Relaxed structures from a DFT study of these cases:
- Mo(CO)6 adsorbed on a full inhibitor layer of benzenethiol (bound by PhSH → C6H5S* + ½ H2; 2.8 per nm²) on bare TiN(100)
- the reaction [C6H5S]* + Mo(CO)6 → [C6H5S]Mo(CO)5* + CO at a full inhibitor layer of benzenethiol (bound by PhSH → C6H5S* + ½ H2; 2.8 per nm²) on bare TiN(100)
- the reaction Mo(CO)6 → Mo(CO)5* + CO* at a full inhibitor layer of benzenethiol (bound by PhSH → C6H5S* + ½ H2; 2.8 per nm²) on bare TiN(100)
- Mo(CO)6 adsorbed on a full inhibitor layer of benzenethiol (bound by PhSH → C6H5S* + ½ H2; 2.8 per nm²), less one molecule per cell, on bare TiN(100)
- the reaction Mo(CO)6 → Mo(CO)5* + CO* at a full inhibitor layer of benzenethiol (bound by PhSH → C6H5S* + ½ H2; 2.8 per nm²), less one molecule per cell, on bare TiN(100)
- the reaction [C6H5S]* + Mo(CO)6 → [C6H5S]Mo(CO)5* + CO at a full inhibitor layer of benzenethiol (bound by PhSH → C6H5S* + ½ H2; 2.8 per nm²), less one molecule per cell, on bare TiN(100)

They can include metastable forms and reference structures, such as a clean host or a free molecule. Learned potentials proposed many of the starting structures, and made any amorphous part.

A slab (C36H25MoN80O6S5Ti80), relaxed in r2SCAN+rVV10 with the first 80 atoms held:
233
Lattice="13.3585 0 0 0 13.3585 0 0 0 27.5" pbc="T T F"
N 0 0 6
N 6.679 0 6
Ti 4.676 0.668 6
Ti 11.355 0.668 6
N 2.672 1.336 6
N 9.351 1.336 6
Ti 0.668 2.004 6
Ti 7.347 2.004 6
N 5.343 2.672 6
N 12.023 2.672 6
Ti 3.34 3.34 6
Ti 10.019 3.34 6
N 1.336 4.008 6
N 8.015 4.008 6
Ti 6.011 4.676 6
Ti 12.691 4.676 6
N 4.008 5.343 6
N 10.687 5.343 6
Ti 2.004 6.011 6
Ti 8.683 6.011 6
N 0 6.679 6
N 6.679 6.679 6
Ti 4.676 7.347 6
Ti 11.355 7.347 6
N 2.672 8.015 6
N 9.351 8.015 6
Ti 0.668 8.683 6
Ti 7.347 8.683 6
N 5.343 9.351 6
N 12.023 9.351 6
Ti 3.34 10.019 6
Ti 10.019 10.019 6
N 1.336 10.687 6
N 8.015 10.687 6
Ti 6.011 11.355 6
Ti 12.691 11.355 6
N 4.008 12.023 6
N 10.687 12.023 6
Ti 2.004 12.691 6
Ti 8.683 12.691 6
Ti 0 0 8.112
Ti 6.679 0 8.112
N 4.676 0.668 8.112
N 11.355 0.668 8.112
Ti 2.672 1.336 8.112
Ti 9.351 1.336 8.112
N 0.668 2.004 8.112
N 7.347 2.004 8.112
Ti 5.343 2.672 8.112
Ti 12.023 2.672 8.112
N 3.34 3.34 8.112
N 10.019 3.34 8.112
Ti 1.336 4.008 8.112
Ti 8.015 4.008 8.112
N 6.011 4.676 8.112
N 12.691 4.676 8.112
Ti 4.008 5.343 8.112
Ti 10.687 5.343 8.112
N 2.004 6.011 8.112
N 8.683 6.011 8.112
Ti 0 6.679 8.112
Ti 6.679 6.679 8.112
N 4.676 7.347 8.112
N 11.355 7.347 8.112
Ti 2.672 8.015 8.112
Ti 9.351 8.015 8.112
N 0.668 8.683 8.112
N 7.347 8.683 8.112
Ti 5.343 9.351 8.112
Ti 12.023 9.351 8.112
N 3.34 10.019 8.112
N 10.019 10.019 8.112
Ti 1.336 10.687 8.112
Ti 8.015 10.687 8.112
N 6.011 11.355 8.112
N 12.691 11.355 8.112
Ti 4.008 12.023 8.112
Ti 10.687 12.023 8.112
N 2.004 12.691 8.112
N 8.683 12.691 8.112
N 0 0.006 10.247
Ti 4.667 0.648 10.244
Ti 11.336 0.656 10.221
N 2.668 1.339 10.24
Ti 0.66 2.01 10.243
Ti 7.34 1.985 10.232
N 5.345 2.663 10.243
N 12.021 2.67 10.246
Ti 3.354 3.351 10.212
Ti 10.038 3.363 10.245
N 1.33 4.009 10.243
N 8.008 4.002 10.249
Ti 5.985 4.683 10.236
Ti 12.667 4.679 10.228
N 4.006 5.343 10.249
Ti 2.024 6 10.224
Ti 8.7 6.001 10.219
N 0.005 6.686 10.249
N 6.683 6.677 10.243
Ti 4.665 7.33 10.216
Ti 11.342 7.327 10.219
N 2.672 8.02 10.25
N 9.355 8.02 10.25
Ti 0.676 8.707 10.242
Ti 7.355 8.685 10.219
N 5.345 9.344 10.242
N 12.026 9.348 10.248
Ti 3.351 10.04 10.233
Ti 10.035 10.042 10.245
N 8.018 10.682 10.245
Ti 6.003 11.364 10.212
Ti 12.695 11.36 10.221
Ti 2.014 12.674 10.216
Ti 8.675 12.673 10.243
N 9.344 1.338 10.25
N 10.686 5.344 10.257
N 1.342 10.688 10.255
N 4.005 12.022 10.297
N 10.687 12.024 10.259
N 6.675 13.353 10.264
Ti 13.338 -0.001 12.249
Ti 9.331 1.323 12.248
Ti 1.343 4.015 12.24
Ti 8.012 4.011 12.244
Ti 6.67 6.677 12.237
Ti 13.349 6.684 12.245
Ti 2.677 8.011 12.247
N 6.02 11.3 12.195
N 4.655 0.691 12.339
N 11.348 0.692 12.294
Ti 2.666 1.344 12.272
Ti 5.357 2.681 12.25
Ti 12.019 2.688 12.296
N 3.336 3.329 12.29
N 12.707 4.679 12.338
N 1.982 6.025 12.327
N 8.656 6.008 12.327
N 4.681 7.35 12.326
N 11.367 7.371 12.308
Ti 9.353 8.002 12.258
N 7.355 8.671 12.316
Ti 5.368 9.343 12.274
Ti 12.028 9.368 12.256
N 3.369 9.986 12.323
Ti 8.046 10.663 12.286
N 12.711 11.348 12.301
N 1.995 12.735 12.253
N 0.664 2.01 12.366
N 7.341 1.996 12.395
N 10.007 3.341 12.375
N 6.012 4.675 12.384
Ti 4 5.333 12.413
Ti 10.678 5.354 12.425
N 0.673 8.686 12.404
N 10.032 10.018 12.39
Ti 1.364 10.69 12.371
Ti 10.695 12.034 12.421
N 8.67 12.686 12.356
Ti 6.644 13.332 12.355
Ti 4.004 12.023 12.51
O 2.621 1.463 14.552
O 12.122 2.546 14.604
H 4.702 2.74 14.573
S 2.022 11.559 14.625
H 9.413 3.443 14.713
H 12.574 10.154 14.699
S 5.634 12.483 14.653
S 3.444 5.381 14.79
S 10.82 6.046 14.784
S 11.076 12.657 14.78
H 4.466 9.862 14.909
C 6.36 10.894 14.887
H 1.556 8.671 14.974
C 5.542 9.746 14.95
C 7.752 10.721 15.001
H 8.407 11.589 14.99
C 6.088 8.487 15.22
H 5.415 7.638 15.314
C 8.286 9.448 15.256
C 7.463 8.334 15.386
H 9.358 9.344 15.383
C 1.972 1.704 15.476
C 5.045 3.215 15.491
C 12.716 2.3 15.561
H 7.896 7.365 15.614
C 11.94 10.147 15.585
C 9.625 3.707 15.743
C 4.574 4.495 15.809
C 2.108 9.054 15.829
C 2.408 10.417 15.9
C 11.144 11.265 15.858
C 10.29 4.908 16.016
H 6.15 1.493 16.115
H 12.632 8.233 16.257
C 5.827 2.493 16.381
H 8.828 1.88 16.515
C 12.012 9.092 16.485
C 9.31 2.82 16.762
H 2.256 7.144 16.776
C 2.489 8.197 16.855
Mo 0.734 2.02 17.027
C 4.944 5.044 17.044
C 3.097 10.902 17.021
C 0.878 4.069 17.078
C 10.439 11.308 17.066
H 3.353 11.955 17.066
O 0.852 5.204 17.181
C 0.394 13.342 17.218
H 4.595 6.039 17.301
H 9.831 12.178 17.289
C 10.578 5.216 17.354
O 0.188 12.251 17.461
C 6.163 3.042 17.613
H 11.086 6.146 17.578
C 11.3 9.141 17.678
C 5.73 4.323 17.933
C 3.172 8.686 17.961
C 3.474 10.043 18.04
C 10.519 10.254 17.965
C 9.612 3.129 18.082
C 2.37 1.881 18.283
H 6.761 2.477 18.315
C 10.233 4.34 18.372
H 11.364 8.325 18.387
C 12.846 2.138 18.683
H 3.465 8.015 18.76
O 3.294 1.818 18.946
H 9.372 2.435 18.878
H 6.001 4.765 18.885
H 9.965 10.304 18.896
H 4.013 10.433 18.896
H 10.468 4.597 19.399
O 12.239 2.127 19.646

A slab (C36H25MoN80O6S5Ti80), relaxed in r2SCAN+rVV10 with the first 80 atoms held:
233
Lattice="13.3585 0 0 0 13.3585 0 0 0 27.5" pbc="T T F"
N 0 0 6
N 6.679 0 6
Ti 4.676 0.668 6
Ti 11.355 0.668 6
N 2.672 1.336 6
N 9.351 1.336 6
Ti 0.668 2.004 6
Ti 7.347 2.004 6
N 5.343 2.672 6
N 12.023 2.672 6
Ti 3.34 3.34 6
Ti 10.019 3.34 6
N 1.336 4.008 6
N 8.015 4.008 6
Ti 6.011 4.676 6
Ti 12.691 4.676 6
N 4.008 5.343 6
N 10.687 5.343 6
Ti 2.004 6.011 6
Ti 8.683 6.011 6
N 0 6.679 6
N 6.679 6.679 6
Ti 4.676 7.347 6
Ti 11.355 7.347 6
N 2.672 8.015 6
N 9.351 8.015 6
Ti 0.668 8.683 6
Ti 7.347 8.683 6
N 5.343 9.351 6
N 12.023 9.351 6
Ti 3.34 10.019 6
Ti 10.019 10.019 6
N 1.336 10.687 6
N 8.015 10.687 6
Ti 6.011 11.355 6
Ti 12.691 11.355 6
N 4.008 12.023 6
N 10.687 12.023 6
Ti 2.004 12.691 6
Ti 8.683 12.691 6
Ti 0 0 8.112
Ti 6.679 0 8.112
N 4.676 0.668 8.112
N 11.355 0.668 8.112
Ti 2.672 1.336 8.112
Ti 9.351 1.336 8.112
N 0.668 2.004 8.112
N 7.347 2.004 8.112
Ti 5.343 2.672 8.112
Ti 12.023 2.672 8.112
N 3.34 3.34 8.112
N 10.019 3.34 8.112
Ti 1.336 4.008 8.112
Ti 8.015 4.008 8.112
N 6.011 4.676 8.112
N 12.691 4.676 8.112
Ti 4.008 5.343 8.112
Ti 10.687 5.343 8.112
N 2.004 6.011 8.112
N 8.683 6.011 8.112
Ti 0 6.679 8.112
Ti 6.679 6.679 8.112
N 4.676 7.347 8.112
N 11.355 7.347 8.112
Ti 2.672 8.015 8.112
Ti 9.351 8.015 8.112
N 0.668 8.683 8.112
N 7.347 8.683 8.112
Ti 5.343 9.351 8.112
Ti 12.023 9.351 8.112
N 3.34 10.019 8.112
N 10.019 10.019 8.112
Ti 1.336 10.687 8.112
Ti 8.015 10.687 8.112
N 6.011 11.355 8.112
N 12.691 11.355 8.112
Ti 4.008 12.023 8.112
Ti 10.687 12.023 8.112
N 2.004 12.691 8.112
N 8.683 12.691 8.112
N 0 0.004 10.248
Ti 4.669 0.662 10.231
Ti 11.338 0.653 10.227
N 2.667 1.335 10.238
Ti 0.664 2.008 10.243
Ti 7.345 1.987 10.233
N 5.347 2.668 10.242
Ti 3.352 3.351 10.214
Ti 10.04 3.363 10.249
N 1.331 4.008 10.245
Ti 5.984 4.685 10.234
Ti 12.668 4.676 10.227
N 4.006 5.343 10.25
Ti 2.024 6 10.225
Ti 8.7 6 10.221
N 0.004 6.686 10.248
N 6.682 6.677 10.244
Ti 4.663 7.332 10.217
Ti 11.341 7.325 10.216
N 2.67 8.018 10.25
N 9.353 8.02 10.249
Ti 0.676 8.714 10.239
Ti 7.351 8.683 10.22
N 5.341 9.344 10.241
N 12.023 9.349 10.246
Ti 3.341 10.032 10.232
Ti 10.03 10.045 10.244
N 8.018 10.681 10.244
Ti 6.014 11.36 10.205
Ti 12.695 11.36 10.222
Ti 2.004 12.666 10.225
Ti 8.678 12.677 10.239
N 9.348 1.339 10.254
N 12.022 2.667 10.254
N 8.009 4.003 10.25
N 10.686 5.343 10.258
N 1.34 10.688 10.256
N 4.009 12.024 10.273
N 10.686 12.024 10.261
N 6.677 13.356 10.264
Ti 1.349 4.014 12.243
Ti 8.013 4.012 12.246
Ti 6.669 6.68 12.239
Ti 13.345 6.677 12.243
Ti 12.023 9.369 12.247
N 6.031 11.302 12.19
Ti 13.345 13.351 12.25
N 4.662 0.702 12.306
N 11.354 0.69 12.304
Ti 2.665 1.333 12.272
Ti 9.335 1.325 12.255
Ti 5.354 2.681 12.251
Ti 12.029 2.685 12.302
N 3.337 3.326 12.295
N 12.709 4.674 12.334
N 1.982 6.024 12.331
N 8.658 6.01 12.332
N 4.677 7.352 12.326
N 11.364 7.372 12.302
Ti 2.672 8.014 12.251
Ti 9.352 8.004 12.256
N 7.349 8.67 12.322
Ti 5.357 9.34 12.274
N 3.358 10.001 12.331
Ti 8.029 10.664 12.285
N 12.696 11.348 12.296
N 2.006 12.713 12.304
N 8.664 12.687 12.347
N 0.669 2.005 12.365
N 7.342 1.998 12.397
N 10.012 3.341 12.384
N 6.013 4.677 12.381
Ti 4.001 5.335 12.422
Ti 10.681 5.353 12.425
N 0.664 8.685 12.379
N 10.027 10.018 12.393
Ti 1.365 10.693 12.431
Ti 4.033 12.035 12.369
Ti 10.688 12.032 12.436
Ti 6.648 13.341 12.352
O 2.644 1.295 14.534
H 4.653 2.699 14.591
S 5.494 12.519 14.618
O 12.269 2.552 14.703
H 9.431 3.498 14.742
S 3.485 5.382 14.797
S 10.889 6.061 14.775
H 0.84 8.471 14.786
S 1.68 11.295 14.777
S 10.976 12.692 14.786
H 4.256 9.953 14.934
H 12.27 10.088 14.872
C 6.179 10.925 14.894
C 5.329 9.803 14.974
C 7.567 10.719 15.003
H 8.239 11.574 14.981
C 5.849 8.531 15.243
H 5.16 7.695 15.338
C 8.072 9.441 15.273
C 7.22 8.348 15.407
H 9.141 9.313 15.404
C 2.014 1.427 15.494
C 5.059 3.189 15.475
H 7.626 7.369 15.642
C 12.846 2.253 15.654
C 1.397 8.681 15.692
C 11.587 10.157 15.718
C 9.719 3.728 15.761
C 4.644 4.492 15.78
C 1.886 9.973 15.911
C 10.861 11.337 15.906
C 10.434 4.903 16.019
H 6.143 1.452 16.096
C 5.864 2.469 16.347
H 1.194 6.693 16.445
H 8.914 1.909 16.54
H 12.091 8.226 16.484
C 1.583 7.683 16.639
C 11.52 9.13 16.649
C 9.441 2.826 16.777
C 5.086 5.063 16.98
Mo 0.845 1.711 17.094
C 2.58 10.233 17.103
C 10.086 11.471 17.063
H 4.761 6.066 17.235
H 9.531 12.39 17.222
C 0.222 13.09 17.246
C 10.829 5.164 17.34
H 2.979 11.227 17.273
C 1.439 3.647 17.391
C 6.275 3.042 17.545
H 11.383 6.071 17.555
O 13.261 12.046 17.559
O 1.757 4.694 17.714
C 2.267 7.949 17.818
C 10.73 9.264 17.786
C 5.893 4.343 17.851
C 2.766 9.23 18.042
C 10.02 10.442 17.991
C 9.841 3.091 18.082
C 2.461 1.159 18.24
H 6.892 2.48 18.234
C 10.526 4.271 18.357
H 10.674 8.459 18.509
H 2.411 7.166 18.552
O 3.398 0.852 18.813
C 13.01 1.958 18.781
H 6.22 4.8 18.777
H 9.626 2.386 18.876
H 9.407 10.56 18.877
H 3.306 9.451 18.955
H 10.841 4.492 19.371
O 12.425 2.042 19.754

A slab (C36H25MoN80O6S5Ti80), relaxed in r2SCAN+rVV10 with the first 80 atoms held:
233
Lattice="13.3585 0 0 0 13.3585 0 0 0 27.5" pbc="T T F"
N 0 0 6
N 6.679 0 6
Ti 4.676 0.668 6
Ti 11.355 0.668 6
N 2.672 1.336 6
N 9.351 1.336 6
Ti 0.668 2.004 6
Ti 7.347 2.004 6
N 5.343 2.672 6
N 12.023 2.672 6
Ti 3.34 3.34 6
Ti 10.019 3.34 6
N 1.336 4.008 6
N 8.015 4.008 6
Ti 6.011 4.676 6
Ti 12.691 4.676 6
N 4.008 5.343 6
N 10.687 5.343 6
Ti 2.004 6.011 6
Ti 8.683 6.011 6
N 0 6.679 6
N 6.679 6.679 6
Ti 4.676 7.347 6
Ti 11.355 7.347 6
N 2.672 8.015 6
N 9.351 8.015 6
Ti 0.668 8.683 6
Ti 7.347 8.683 6
N 5.343 9.351 6
N 12.023 9.351 6
Ti 3.34 10.019 6
Ti 10.019 10.019 6
N 1.336 10.687 6
N 8.015 10.687 6
Ti 6.011 11.355 6
Ti 12.691 11.355 6
N 4.008 12.023 6
N 10.687 12.023 6
Ti 2.004 12.691 6
Ti 8.683 12.691 6
Ti 0 0 8.112
Ti 6.679 0 8.112
N 4.676 0.668 8.112
N 11.355 0.668 8.112
Ti 2.672 1.336 8.112
Ti 9.351 1.336 8.112
N 0.668 2.004 8.112
N 7.347 2.004 8.112
Ti 5.343 2.672 8.112
Ti 12.023 2.672 8.112
N 3.34 3.34 8.112
N 10.019 3.34 8.112
Ti 1.336 4.008 8.112
Ti 8.015 4.008 8.112
N 6.011 4.676 8.112
N 12.691 4.676 8.112
Ti 4.008 5.343 8.112
Ti 10.687 5.343 8.112
N 2.004 6.011 8.112
N 8.683 6.011 8.112
Ti 0 6.679 8.112
Ti 6.679 6.679 8.112
N 4.676 7.347 8.112
N 11.355 7.347 8.112
Ti 2.672 8.015 8.112
Ti 9.351 8.015 8.112
N 0.668 8.683 8.112
N 7.347 8.683 8.112
Ti 5.343 9.351 8.112
Ti 12.023 9.351 8.112
N 3.34 10.019 8.112
N 10.019 10.019 8.112
Ti 1.336 10.687 8.112
Ti 8.015 10.687 8.112
N 6.011 11.355 8.112
N 12.691 11.355 8.112
Ti 4.008 12.023 8.112
Ti 10.687 12.023 8.112
N 2.004 12.691 8.112
N 8.683 12.691 8.112
N 0.002 0.003 10.241
Ti 11.357 0.635 10.245
Ti 4.661 0.666 10.23
Ti 0.676 1.986 10.243
Ti 7.335 1.987 10.232
N 12.025 2.668 10.245
Ti 3.354 3.352 10.232
Ti 10.033 3.362 10.235
N 1.335 4.007 10.248
N 8.01 4.003 10.24
Ti 5.984 4.679 10.223
Ti 12.678 4.687 10.226
Ti 2.027 6.005 10.22
Ti 8.701 6.005 10.214
N 0.009 6.689 10.247
N 6.681 6.678 10.239
Ti 4.659 7.328 10.22
Ti 11.344 7.325 10.214
N 2.671 8.021 10.248
Ti 0.676 8.714 10.233
Ti 7.353 8.683 10.22
N 5.34 9.343 10.237
N 12.025 9.356 10.247
Ti 3.341 10.037 10.238
Ti 10.031 10.041 10.247
N 8.019 10.679 10.242
Ti 6.016 11.359 10.198
Ti 12.7 11.381 10.242
Ti 8.68 12.676 10.234
N 2.67 1.334 10.264
N 9.35 1.336 10.252
N 5.343 2.667 10.251
N 4.006 5.341 10.251
N 10.688 5.344 10.256
N 9.355 8.02 10.254
N 1.338 10.693 10.273
N 4.004 12.026 10.262
N 10.685 12.02 10.266
Ti 1.985 12.673 10.266
N 6.674 13.356 10.262
Ti 12.015 2.702 12.242
Ti 1.35 4.02 12.248
Ti 8.037 4.01 12.227
Ti 0.002 6.684 12.246
Ti 6.672 6.688 12.231
Ti 2.672 8.011 12.247
Ti 12.024 9.37 12.24
N 6.036 11.295 12.173
Ti 13.35 0.013 12.336
N 4.664 0.703 12.297
N 11.324 0.694 12.31
Ti 2.671 1.335 12.322
Ti 9.333 1.324 12.255
N 0.68 2.04 12.323
Ti 5.353 2.668 12.284
N 3.341 3.329 12.328
N 6.024 4.689 12.313
N 1.993 6.026 12.333
N 8.645 6.002 12.297
N 4.674 7.348 12.34
N 11.38 7.376 12.296
Ti 9.357 7.994 12.277
N 0.671 8.683 12.341
N 7.347 8.665 12.322
Ti 5.349 9.337 12.273
N 3.353 10.012 12.342
Ti 8.017 10.653 12.282
N 12.683 11.353 12.334
Ti 4.031 12.038 12.343
N 8.645 12.685 12.325
Ti 6.653 13.334 12.345
N 7.347 1.998 12.385
N 10.017 3.344 12.376
N 12.703 4.682 12.363
Ti 4.011 5.332 12.445
Ti 10.695 5.367 12.414
N 10.024 10.01 12.398
Ti 1.363 10.677 12.435
Ti 10.67 12.008 12.442
N 2.019 12.688 12.384
H 6.212 3.771 14.277
C 13.019 0.86 14.378
S 5.425 12.495 14.559
O 2.655 1.132 14.651
S 10.578 6.228 14.722
H 13.057 8.195 14.74
S 3.737 5.235 14.849
S 10.64 12.652 14.813
H 10.641 3.319 14.941
C 5.209 9.789 14.935
H 4.139 9.959 14.874
C 6.076 10.896 14.855
S 1.38 10.601 14.984
C 7.458 10.678 14.989
H 8.136 11.527 14.968
O 12.811 1.748 15.068
C 5.706 3.273 15.096
C 5.712 8.512 15.212
H 11.969 10.093 15.201
H 7.232 1.789 15.334
H 5.022 7.677 15.309
C 7.946 9.397 15.271
C 0.518 7.983 15.418
C 7.078 8.315 15.385
H 9.011 9.258 15.421
C 2.353 0.373 15.486
C 4.53 3.854 15.596
H 7.464 7.327 15.613
C 6.32 2.206 15.744
C 1.485 8.963 15.683
C 10.073 3.713 15.775
C 9.869 5.096 15.874
H 13.09 6.057 15.901
C 11.275 10.242 16.022
C 0.521 6.773 16.104
C 10.519 11.417 16.062
C 2.469 8.671 16.634
H 9.8 1.79 16.665
C 9.598 2.852 16.754
C 4.002 3.339 16.786
C 5.783 1.705 16.919
H 3.221 9.414 16.869
Mo 1.799 12.398 16.886
C 9.165 5.591 16.979
H 11.77 8.4 16.999
C 11.18 9.308 17.047
C 1.484 6.516 17.07
H 9.033 6.662 17.089
C 13.239 13.085 17.118
H 3.097 3.77 17.196
C 9.688 11.649 17.164
H 9.111 12.565 17.208
C 2.463 7.466 17.323
C 3.731 11.902 17.328
H 6.253 0.871 17.426
C 4.635 2.29 17.442
O 12.279 0.193 17.533
H 1.468 5.583 17.618
C 8.888 3.353 17.841
O 4.766 11.705 17.785
C 8.672 4.722 17.945
H 3.23 7.277 18.065
C 10.337 9.537 18.129
C 9.597 10.714 18.185
C 1.161 10.959 18.236
C 2.028 0.327 18.348
H 4.221 1.927 18.373
H 8.512 2.682 18.603
H 8.127 5.123 18.791
H 10.269 8.809 18.928
O 0.774 10.217 19.01
H 8.942 10.907 19.026
O 2.114 1.07 19.226

A slab (C36H25MoN80O6S5Ti80), relaxed in r2SCAN+rVV10 with the first 80 atoms held:
233
Lattice="13.3585 0 0 0 13.3585 0 0 0 27.5" pbc="T T F"
N 0 0 6
N 6.679 0 6
Ti 4.676 0.668 6
Ti 11.355 0.668 6
N 2.672 1.336 6
N 9.351 1.336 6
Ti 0.668 2.004 6
Ti 7.347 2.004 6
N 5.343 2.672 6
N 12.023 2.672 6
Ti 3.34 3.34 6
Ti 10.019 3.34 6
N 1.336 4.008 6
N 8.015 4.008 6
Ti 6.011 4.676 6
Ti 12.691 4.676 6
N 4.008 5.343 6
N 10.687 5.343 6
Ti 2.004 6.011 6
Ti 8.683 6.011 6
N 0 6.679 6
N 6.679 6.679 6
Ti 4.676 7.347 6
Ti 11.355 7.347 6
N 2.672 8.015 6
N 9.351 8.015 6
Ti 0.668 8.683 6
Ti 7.347 8.683 6
N 5.343 9.351 6
N 12.023 9.351 6
Ti 3.34 10.019 6
Ti 10.019 10.019 6
N 1.336 10.687 6
N 8.015 10.687 6
Ti 6.011 11.355 6
Ti 12.691 11.355 6
N 4.008 12.023 6
N 10.687 12.023 6
Ti 2.004 12.691 6
Ti 8.683 12.691 6
Ti 0 0 8.112
Ti 6.679 0 8.112
N 4.676 0.668 8.112
N 11.355 0.668 8.112
Ti 2.672 1.336 8.112
Ti 9.351 1.336 8.112
N 0.668 2.004 8.112
N 7.347 2.004 8.112
Ti 5.343 2.672 8.112
Ti 12.023 2.672 8.112
N 3.34 3.34 8.112
N 10.019 3.34 8.112
Ti 1.336 4.008 8.112
Ti 8.015 4.008 8.112
N 6.011 4.676 8.112
N 12.691 4.676 8.112
Ti 4.008 5.343 8.112
Ti 10.687 5.343 8.112
N 2.004 6.011 8.112
N 8.683 6.011 8.112
Ti 0 6.679 8.112
Ti 6.679 6.679 8.112
N 4.676 7.347 8.112
N 11.355 7.347 8.112
Ti 2.672 8.015 8.112
Ti 9.351 8.015 8.112
N 0.668 8.683 8.112
N 7.347 8.683 8.112
Ti 5.343 9.351 8.112
Ti 12.023 9.351 8.112
N 3.34 10.019 8.112
N 10.019 10.019 8.112
Ti 1.336 10.687 8.112
Ti 8.015 10.687 8.112
N 6.011 11.355 8.112
N 12.691 11.355 8.112
Ti 4.008 12.023 8.112
Ti 10.687 12.023 8.112
N 2.004 12.691 8.112
N 8.683 12.691 8.112
N 0.002 0.003 10.236
Ti 11.358 0.636 10.245
Ti 4.658 0.657 10.213
Ti 0.673 1.985 10.241
Ti 7.345 1.99 10.223
N 5.342 2.666 10.239
N 12.022 2.669 10.248
Ti 3.344 3.35 10.243
Ti 10.025 3.366 10.241
N 1.334 4.009 10.248
N 8.016 3.997 10.246
Ti 6.017 4.683 10.197
Ti 12.681 4.688 10.229
Ti 2.011 6.014 10.225
Ti 8.68 5.998 10.242
N 0.003 6.69 10.246
Ti 4.671 7.335 10.219
Ti 11.342 7.324 10.216
N 2.672 8.024 10.248
Ti 0.671 8.712 10.232
Ti 7.349 8.667 10.232
N 5.34 9.344 10.241
N 12.021 9.357 10.246
Ti 3.334 10.04 10.237
Ti 10.026 10.046 10.245
N 8.02 10.675 10.243
Ti 6.023 11.355 10.195
Ti 12.703 11.381 10.244
Ti 8.683 12.676 10.234
N 2.669 1.336 10.26
N 9.353 1.336 10.254
N 4.009 5.343 10.256
N 10.683 5.344 10.266
N 6.677 6.676 10.261
N 9.351 8.016 10.26
N 1.337 10.695 10.276
N 4.005 12.024 10.259
N 10.688 12.021 10.267
Ti 1.985 12.682 10.271
N 6.677 13.356 10.25
Ti 5.345 2.669 12.247
Ti 12.012 2.699 12.24
Ti 1.353 4.023 12.243
N 6.036 4.616 12.184
Ti 2.663 8.018 12.249
Ti 12.018 9.372 12.238
N 6.035 11.296 12.167
Ti 13.356 0.009 12.336
N 4.66 0.71 12.27
N 11.33 0.697 12.314
Ti 2.675 1.345 12.319
Ti 9.336 1.324 12.259
N 0.678 2.042 12.331
Ti 8.023 3.988 12.287
Ti 4.018 5.349 12.343
N 8.648 6.003 12.329
Ti 0.005 6.685 12.255
Ti 6.638 6.66 12.34
N 4.651 7.384 12.298
N 11.367 7.382 12.276
Ti 9.337 7.995 12.276
N 0.666 8.69 12.335
Ti 5.352 9.344 12.268
N 3.358 10.02 12.347
Ti 8.021 10.662 12.291
N 12.689 11.352 12.341
Ti 4.033 12.04 12.329
N 8.653 12.689 12.333
Ti 6.664 13.352 12.327
N 7.335 1.982 12.358
N 10.021 3.342 12.4
N 3.346 3.352 12.398
N 12.704 4.679 12.36
Ti 10.696 5.361 12.423
N 2.011 6.018 12.375
N 7.337 8.659 12.354
N 10.022 10.012 12.394
Ti 1.366 10.681 12.43
Ti 10.678 12.019 12.438
N 2.025 12.69 12.387
C 13.131 0.74 14.413
S 5.346 5.807 14.544
S 5.503 12.616 14.495
O 2.722 1.096 14.673
H 8.135 5.03 14.724
S 10.781 6.331 14.72
H 13.157 8.147 14.719
S 10.732 12.678 14.822
C 6.218 11.07 14.859
H 8.274 11.732 14.855
C 7.515 4.167 14.965
C 6.114 4.302 14.994
H 4.291 10.132 15.004
S 1.458 10.544 15.017
C 7.605 10.88 14.95
C 5.364 9.976 15.059
H 12.084 10.116 15.11
O 13.067 1.557 15.209
H 11.96 3.77 15.331
C 0.695 7.881 15.267
C 8.114 9.623 15.301
H 9.194 2.904 15.403
C 8.113 2.983 15.403
C 5.337 3.225 15.442
H 9.186 9.49 15.391
C 2.506 0.289 15.491
H 4.258 3.33 15.481
H 0.05 5.859 15.506
C 5.888 8.756 15.467
C 7.26 8.567 15.575
C 1.643 8.866 15.582
C 0.83 6.578 15.735
H 5.211 7.948 15.701
C 7.336 1.938 15.884
C 5.952 2.074 15.919
H 7.657 7.599 15.859
C 11.437 10.256 15.969
C 10.6 5.244 16.096
C 10.689 11.433 16.066
H 7.806 1.027 16.233
C 11.311 4.041 16.157
H 5.341 1.274 16.318
C 2.698 8.502 16.427
C 1.91 6.223 16.534
H 3.407 9.256 16.744
H 2.01 5.21 16.905
C 2.832 7.199 16.89
H 11.968 8.392 16.886
Mo 2.092 12.291 16.907
C 11.39 9.304 16.98
C 9.79 5.604 17.179
H 9.258 6.548 17.154
C 9.914 11.648 17.211
C 0.179 12.927 17.237
H 11.741 2.269 17.283
C 11.193 3.202 17.257
C 4.048 11.825 17.285
H 9.347 12.566 17.303
H 3.663 6.951 17.54
O 5.087 11.673 17.749
O 12.568 13.346 17.683
C 10.6 9.516 18.105
C 9.868 10.694 18.217
C 2.466 0.272 18.298
C 10.365 3.556 18.318
C 9.673 4.761 18.276
C 1.57 10.834 18.291
H 10.564 8.771 18.891
O 2.688 1.073 19.097
H 9.033 5.049 19.103
O 1.252 10.062 19.066
H 9.253 10.872 19.092
H 10.269 2.899 19.173
